## surface reaction MoOCl4* + SiI3* → MoOCl3* + SiClI3* on the mixed Mo/Si-terminated (110) surface of tetragonal MoSi2
rev-vdW-DF2 results
remark: close to its periodic image, so may depend on the cell's size
TS Mo···Cl distance (bond cleavage): 2.79 Å
Cl–Si distance in the transition state, forming bond: 2.77 Å
absolute value of the transition-state imaginary frequency, frozen slab: 31 cm-1
net Bader charge of the adsorbate at the transition state: -2.39 e
ΔZPE‡ (forward): 0.01 eV